Simulation summary

TiRhPtAl [I-4m2], on the lattice of TiCoPtAl; SCAN (remark: doubtful: the average over energy may be far from the value at the Fermi level itself, and can even change the other way); density of states within about 0.2 eV of the Fermi level: 0.261 states/eV per atom